Computed values

- Hf2Pt2Se3S5, sheet: HSE06 hybrid DFT (remark: doubtful: it includes the strain energy of another functional's geometry) mixing energy relative to isostructural HfPtSe4 and HfPtS4 sheets -20.61 meV per atom